Computed values

KScHf2O6 (space group Amm2) was studied in PBEsol (remark: doubtful), where its average electron effective mass equals 1.78 mₑ.

Within revTPSS, B₂LuS₆Sc (space group #148) (remark: doubtful: the result may have an error that comes from the set-up or the analysis) is found to have an average electron effective mass of 0.87 mₑ.

Within r2SCAN, O₃RuTi (space group #161) is found to have an average electron effective mass of 1.44 mₑ.

Within PBEsol, BC₇K (space group #38) (remark: doubtful) is found to have an average electron effective mass of 0.10 mₑ.

Within LDA, 2H-SnS2 (space group P-3m1) (+0.8% biaxial strain in the (0001) plane) is found to have an average electron effective mass of 0.36 mₑ.

AlGa₂O₆Sc (space group #8) (biaxially strained by +1.5% in the (100) plane) was studied in LDA, where its average electron effective mass equals 0.34 mₑ.

Within PBE, ZrO2 (space group P42/nmc) (-3.6% biaxial strain in the (110) plane) is found to have an average electron effective mass of 0.73 mₑ.

BiCl₁₂K₄P (space group #166) was studied in PBEsol, where its average electron effective mass equals 1.32 mₑ.

Within AM05, Na₂NbO₆Ta (space group #146) (biaxially strained by +2% in the (0001) plane) is found to have an average electron effective mass of 0.69 mₑ.

A free-standing 2D crystal of Br₆SnZn was studied in LDA+U (remark: doubtful), where its average electron effective mass equals 1.24 mₑ.

Within GLLB-SC, CaO2 (space group I4/mmm) (on the lattice of SrO2) is found to have an average electron effective mass of 1.27 mₑ.

Within r2SCAN+rVV10, half-Heusler LiMgP is found to have an average electron effective mass of 0.31 mₑ.

Within r2SCAN+D3(BJ), AsLiO₃ (space group #160) is found to have an average electron effective mass of 0.41 mₑ.

When O2Si (amorphous) is measured, the electron mass is 0.5 m_e (film, tunnelling effective mass, thermally grown thin oxide, Fowler-Nordheim tunnelling). high quartz (O₂Si) (biaxially strained by +1.5% in the (0001) plane) was studied in PBEsol, where its average electron effective mass equals 0.52 mₑ.

O₄TaV (space group #115) was studied in MS2 (remark: doubtful), where its average electron effective mass equals 0.71 mₑ.

Within PBE+D3(BJ), SnPtS4 (space group C2/m) (-1% biaxial strain in the (100) plane) is found to have an average electron effective mass of 0.41 mₑ.